{"formula": "Si₂H₆* → SiH₃SiH₂* + H* step on ruthenium(101̄5) carrying 2.4 preadsorbed N,N'-dimethylacetamidinate (Me-amd) ligands per nm²", "case": "1.69 nm² cell, Me-amd: N,N'-dimethylacetamidinate", "xc": "harmonic transition-state theory on rev-vdW-DF2", "remark": "this method missed its lab check on clean surfaces' barriers; any barrier to entering the layer is left out", "log10(reaction probability per collision from the gas) at 300 °C, site blocking by the layer ignored": 0.0}
{"formula": "reaction Rh(EtCp)(CO)2* → Rh(cyclo[C(CHCH3)CHCHCHCH])(CO)2* + H* on Rh(111) precovered with 10.2 O per nm²", "case": "1.57 nm² surface supercell", "xc": "harmonic transition-state theory on RPBE//rev-vdW-DF2", "remark": "the barrier may be far too high, as the path may not begin at the reactant's lowest pose; may be too fast, as any rise to the separated fragments isn't counted", "log10(reaction probability per collision from the gas) at 300 °C, site blocking by the layer ignored": -22.9}
{"formula": "Si₃H₈* → SiH₃SiH₂SiH₂* + H* on Cl-precovered, Si-terminated tetragonal MoSi₂(112) (8.1 Cl/nm²)", "case": "1.24 nm² surface supercell", "xc": "harmonic transition-state theory on RPBE//rev-vdW-DF2", "remark": "the layer has a lower arrangement that the search missed; the surface itself rearranges; the layer rearranges into a higher form than its reference, and a lower one may exist; may include a further rebuilding of the surface", "log10(reaction probability per collision from the gas) at 300 °C, site blocking by the layer ignored": -27.1}
{"formula": "SiH₃N(CH₃)₂(ads) → N(CH₃)₂(ads) + SiH₃(ads) on NbSi₂(101̄2) (Si termination, F precoverage 16.3 nm⁻²)", "case": "1.53 nm² surface supercell", "xc": "harmonic transition-state theory on r2SCAN+rVV10//rev-vdW-DF2", "remark": "the same calculation in rev-vdW-DF2 missed its lab check on clean surfaces' barriers; the layer has a lower arrangement that the search missed; a structure isn't fully relaxed; the surface itself rearranges; the layer rearranges into a higher form than its reference, and a lower one may exist; may include a further rebuilding of the surface; the barrier may be too low, as DFT didn't follow the whole path; may be too fast, as any rise to the separated fragments isn't counted", "log10(reaction probability per collision from the gas) at 300 °C, site blocking by the layer ignored": -17.6}
{"formula": "reaction Ir(EtCp)(CO)2* → Ir(EtCp)(CO)* + CO* on Ir(111) precovered with 7.4 O per nm²", "case": "1.61 nm² surface supercell", "xc": "harmonic transition-state theory on RPBE//rev-vdW-DF2", "remark": "the saddle has no imaginary mode on a rigid slab; may be too fast, as any rise to the separated fragments isn't counted", "log10(reaction probability per collision from the gas) at 300 °C, site blocking by the layer ignored": -16.6}
{"formula": "reaction Ni(dmap)2* → Ni(CH3N(CH3)CH2C(CH3)O)(dmap)* + H* on Ni/Si-terminated NiSi(111) precovered with 3.9 CH3 per nm²", "case": "1.54 nm² cell, dmap: 1-dimethylamino-2-propoxide", "xc": "harmonic transition-state theory on optB88-vdW//rev-vdW-DF2", "remark": "the same calculation in rev-vdW-DF2 missed its lab check on clean surfaces' barriers; the barrier may be far too high, as the path may not begin at the reactant's lowest pose; the layer rearranges into a higher form than its reference, and a lower one may exist; may be too fast, as any rise to the separated fragments isn't counted", "log10(reaction probability per collision from the gas) at 300 °C, site blocking by the layer ignored": -6.0}
{"formula": "surface reaction CoCl₂(ads) → CoCl(ads) + Cl(ads) on CoAl(110) (Al/Co termination, Al precoverage 14.3 nm⁻²)", "case": "0.91 nm² surface supercell", "xc": "harmonic transition-state theory on rev-vdW-DF2", "remark": "this method missed its lab check on clean surfaces' barriers", "log10 of the reaction probability per gas-surface collision at 300 °C": 0.0}
{"formula": "elementary step Co(CO)₄* ⟶ Co(CO)₃* + CO* on CoSi₂(111) (Si termination) precovered with 5.4 CH₃/nm²", "case": "1.12 nm² surface supercell", "xc": "harmonic transition-state theory on RPBE//rev-vdW-DF2", "remark": "the surface itself rearranges; any barrier to entering the layer is left out; only an estimate, as no saddle converged; may be too fast, as any rise to the separated fragments isn't counted", "log10(reaction probability per collision from the gas) at 300 °C, site blocking by the layer ignored": -8.9}
{"formula": "HI* → H* + I* on (CH₃)₃CN-precovered Mo(110) (2.9 (CH₃)₃CN/nm²)", "case": "1.75 nm² surface supercell", "xc": "harmonic transition-state theory on r2SCAN+rVV10//rev-vdW-DF2", "remark": "the same calculation in rev-vdW-DF2 missed its lab check on clean surfaces' barriers; any barrier to entering the layer is left out; the saddle is mainly another motion than the bond's breaking", "log10(reaction probability per collision from the gas) at 300 °C, site blocking by the layer ignored": 0.0}
{"formula": "the reaction Cu(P(CH3)3)(acac)* → Cu(CH3C(O)CHC(CH2)O)(P(CH3)3)* + H* on Al-terminated θ-CuAl2(001) precovered with 15.9 Al per nm²", "case": "1.83 nm² cell, acac: acetylacetonate", "xc": "harmonic transition-state theory on rev-vdW-DF2", "remark": "this method missed its lab check on clean surfaces' barriers; the surface itself rearranges; may be too fast, as any rise to the separated fragments isn't counted", "log10 of the reaction probability per gas-surface collision at 300 °C": 0.0}
{"formula": "reaction ScCp2Cl* → ScCp2* + Cl* on Al/Sc-terminated Al3Sc(111) precovered with 10.3 Sc per nm²", "case": "2.03 nm² surface supercell", "xc": "harmonic transition-state theory on optB88-vdW//rev-vdW-DF2", "remark": "the same calculation in rev-vdW-DF2 missed its lab check on clean surfaces' barriers; the program warned about an electronic state; may be too fast, as any rise to the separated fragments isn't counted", "log10 of the reaction probability per gas-surface collision at 300 °C": 0.0}
{"formula": "dissociation of adsorbed SiCl₄ into adsorbed SiCl₃ and adsorbed Cl on the Si-terminated (110) surface of Mo₃Si precovered with 7.4 Cl per nm²", "case": "1.35 nm² surface supercell", "xc": "harmonic transition-state theory on RPBE//rev-vdW-DF2", "remark": "the layer rearranges into a higher form than its reference, and a lower one may exist; may be too fast, as any rise to the separated fragments isn't counted", "log10(reaction probability per collision from the gas) at 300 °C, site blocking by the layer ignored": -31.2}
{"formula": "dissociation of adsorbed CoCl₂ into adsorbed CoCl and Cl on CH₃-precovered Co/Si-terminated CoSi(100) (6.8 CH₃/nm²)", "case": "1.17 nm² surface supercell", "xc": "harmonic transition-state theory on r2SCAN+rVV10//rev-vdW-DF2", "remark": "the same calculation in rev-vdW-DF2 missed its lab check on clean surfaces' barriers; the barrier may be too high, as the path starts above the reactants' lowest state; the energy of spin polarization is rev-vdW-DF2's; the layer rearranges into a higher form than its reference, and a lower one may exist; the slab's lower magnetic state isn't used", "log10(reaction probability per collision from the gas) at 300 °C, site blocking by the layer ignored": 0.0}
{"formula": "the reaction SiH3Cl* → SiH2Cl* + H* on Si-terminated TaSi2(10-12) precovered with 6.5 I per nm²", "case": "1.53 nm² cell", "xc": "harmonic transition-state theory on r2SCAN+rVV10//rev-vdW-DF2", "remark": "the same calculation in rev-vdW-DF2 missed its lab check on clean surfaces' barriers; the barrier may be far too high, as the path may not begin at the reactant's lowest pose; the surface itself rearranges; the layer rearranges into a higher form than its reference, and a lower one may exist; the search may have missed a lower arrangement of the layer; getting through the layer probably has a higher barrier", "log10(reaction probability per collision from the gas) at 300 °C, site blocking by the layer ignored": -10.4}
{"formula": "SiH₃N(CH₃)₂* → SiH₂N(CH₃)₂* + H* step on CsCl-type RuSi(110) with Ru/Si termination and a N(CH₃)₂ precoverage of 4.1 nm⁻²", "case": "0.97 nm² surface supercell", "xc": "harmonic transition-state theory on optB88-vdW//rev-vdW-DF2", "remark": "the same calculation in rev-vdW-DF2 missed its lab check on clean surfaces' barriers; the surface itself rearranges; the layer rearranges into a higher form than its reference, and a lower one may exist; an earlier saddle may be higher; may be too fast, as any rise to the separated fragments isn't counted", "log10(reaction probability per collision from the gas) at 300 °C, site blocking by the layer ignored": 0.0}
{"formula": "reaction IrCl(CO)3* → Ir(CO)3* + Cl* on Si-terminated IrSi(011) (axes b < a < c) precovered with 7.6 CH3 per nm²", "case": "1.57 nm² surface supercell", "xc": "harmonic transition-state theory on r2SCAN+rVV10//rev-vdW-DF2", "remark": "the same calculation in rev-vdW-DF2 missed its lab check on clean surfaces' barriers; the saddle has no imaginary mode on a rigid slab; the surface itself rearranges; the layer rearranges into a higher form than its reference, and a lower one may exist; may be too fast, as any rise to the separated fragments isn't counted", "log10(reaction probability per collision from the gas) at 300 °C, site blocking by the layer ignored": -9.3}
{"formula": "reaction Ti(N(CH3)2)2Cl2* → Ti(N(CH3)2)2Cl* + Cl* on Al-terminated Al3Ti(110) precovered with 8.6 Cl per nm²", "case": "1.4 nm² surface supercell", "xc": "harmonic transition-state theory on RPBE//rev-vdW-DF2", "remark": "the surface itself rearranges; the layer rearranges into a higher form than its reference, and a lower one may exist; may include a further rebuilding of the surface; the layer is metastable; only an estimate, as no saddle converged; may be too fast, as any rise to the separated fragments isn't counted", "log10(reaction probability per collision from the gas) at 300 °C, site blocking by the layer ignored": -26.1}